[transition-state theory on r2SCAN+rVV10 (no better than guessing on published processes)] clean C54 TiSi2(001) versus amorphous SiO2 with 4.1 OH groups per nm², initial uptake of MoCl5 after the inhibitor butylphosphonic acid (100 Pa; a full layer wherever it stays), precursor at 10 Pa (remark: this method missed its lab check on sticking probabilities; first steps on ideal surfaces, not a film's selectivity; one patch of a glass that a learned potential made; the slab has a lower form; this approach missed its lab check on selectivity; uptake on SiO2 is rough): decades of uptake selectivity, TiSi2(001) over SiO2, at 250 °C = 4.6